reaction Ir(cyclo[CCH2CH2CHCHCH2CH2CH])(Cp)* → Ir(Cp)* + cyclo[CCH2CH2CHCHCH2CH2CH]* on Ir(211) by harmonic transition-state theory on optB88-vdW//rev-vdW-DF2 (remark: the same calculation in rev-vdW-DF2 missed its lab check on barriers; the barrier may be far too high, as the path may not begin at the reactant's lowest pose) → log10 of the forward rate coefficient in s⁻¹ at 200 °C 3.8, log10 of the forward rate coefficient in s⁻¹ at 300 °C 5.5, log10 of the forward rate coefficient in s⁻¹ at 400 °C 6.8, log10 of the backward rate constant in site⁻¹ s⁻¹ at 300 °C and unit coverages -1.2
reaction Mo(CH2CHCH2)Cp(CO)2* + H* → Mo(CH2CHCH2)(CO)2* + CpH* on Mo(110) by harmonic transition-state theory on r2SCAN+rVV10//rev-vdW-DF2 (remark: the same calculation in rev-vdW-DF2 missed its lab check on barriers; only an estimate, as no saddle converged) → log10 of the forward reaction rate per site in s⁻¹ at unit coverages and 200 °C -19.1, log10 of the forward reaction rate per site in s⁻¹ at unit coverages and 300 °C -13.3, log10 of the forward reaction rate per site in s⁻¹ at unit coverages and 400 °C -9.2, log10 of the backward rate constant in site⁻¹ s⁻¹ at 300 °C and unit coverages -12.3
the reaction SiH* → H* + Si* on Ru(10-11) by harmonic transition-state theory on optB88-vdW//rev-vdW-DF2 (remark: the same calculation in rev-vdW-DF2 missed its lab check on barriers; the saddle is mainly another motion than the bond's breaking) → log10 of the forward rate coefficient in s⁻¹ at 200 °C 7.7, log10 of the forward rate coefficient in s⁻¹ at 300 °C 8.7, log10 of the forward rate coefficient in s⁻¹ at 400 °C 9.3, log10 of the backward rate constant in site⁻¹ s⁻¹ at 300 °C and unit coverages 6.2
dissociation of adsorbed Ti(NH2)Br2 into adsorbed Ti(NH)Br2 and H on the N/Ti-terminated TiN(100) surface by harmonic transition-state theory on rev-vdW-DF2 (remark: this method missed its lab check on barriers) → log10 of the forward rate coefficient in s⁻¹ at 200 °C 3.8, log10 of the forward rate coefficient in s⁻¹ at 300 °C 5.3, log10 of the forward rate coefficient in s⁻¹ at 400 °C 6.4, log10 of the backward rate constant in site⁻¹ s⁻¹ at 300 °C and unit coverages 7.5
CHCHCHCHCH* dissociation to CHCHCHCHC* + H* at the (111) surface of rhodium by harmonic transition-state theory on r2SCAN+rVV10//rev-vdW-DF2 (remark: the same calculation in rev-vdW-DF2 missed its lab check on barriers; the slab's lower magnetic state isn't used) → log10 of the forward rate coefficient in s⁻¹ at 200 °C 10.8, log10 of the forward rate coefficient in s⁻¹ at 300 °C 11.2, log10 of the forward rate coefficient in s⁻¹ at 400 °C 11.5, log10 of the backward rate constant in site⁻¹ s⁻¹ at 300 °C and unit coverages 7.7
Al(N(CH3)2)(acac)* → Al(N(CH3)2)* + acac* on Al/Ir-terminated IrAl(110), acac: acetylacetonate by harmonic transition-state theory on r2SCAN+rVV10//rev-vdW-DF2 (remark: the same calculation in rev-vdW-DF2 missed its lab check on barriers; the saddle has no imaginary mode on a rigid slab; the surface itself rearranges; a much lower path may exist; DFT didn't follow the whole path) → log10 of the forward rate coefficient in s⁻¹ at 200 °C -6.6, log10 of the forward rate coefficient in s⁻¹ at 300 °C -3.4, log10 of the forward rate coefficient in s⁻¹ at 400 °C -1.2, log10 of the backward rate constant in site⁻¹ s⁻¹ at 300 °C and unit coverages 5.3
elementary step *SiCH3 + *H → *CH4 + *Si on the Ni-terminated (100) surface of δ-phase Ni2Si (b < a < c setting) by harmonic transition-state theory on optB88-vdW//rev-vdW-DF2 (remark: the same calculation in rev-vdW-DF2 missed its lab check on barriers) → log10 of the forward reaction rate per site in s⁻¹ at unit coverages and 200 °C -8.7, log10 of the forward reaction rate per site in s⁻¹ at unit coverages and 300 °C -4.9, log10 of the forward reaction rate per site in s⁻¹ at unit coverages and 400 °C -2.2
reaction Cu(iPr-amd)* → Cu(CH3CH(CH2)NC(CH3)NCH(CH3)CH3)* + H* on Al-terminated θ-CuAl2(001) precovered with 3.8 CH3 per nm², 1.83 nm² cell, iPr-amd: N,N'-diisopropylacetamidinate by harmonic transition-state theory on r2SCAN+rVV10//rev-vdW-DF2 (remark: the same calculation in rev-vdW-DF2 missed its lab check on clean surfaces' barriers; the surface itself rearranges; the layer rearranges into a lower form than its reference; the search may have missed a lower arrangement of the layer; may be too fast, as any rise to the separated fragments isn't counted) → log10 of the forward rate coefficient in s⁻¹ at 200 °C -5.9, log10 of the forward rate coefficient in s⁻¹ at 300 °C -2.7, log10 of the forward rate coefficient in s⁻¹ at 400 °C -0.5